First-principles data

## boundary diffusion of N in fcc Rh along the Σ11 (113)[1-10] symmetric tilt boundary
PBEsol results
remark: the same calculation in r2SCAN missed its lab check
activation energy for migration of interstitial N along [1-10]: 1.02 eV
activation energy for migration of interstitial N along [33-2]: 1.10 eV

## diffusion of N atoms along the Σ5 (310) symmetric tilt grain boundary ([001] tilt axis) in bcc Mo
RPBE results
remark: the same calculation in r2SCAN missed its lab check
activation energy for migration of interstitial N along [001]: 1.03 eV
activation energy for migration of interstitial N along [1-30]: 1.12 eV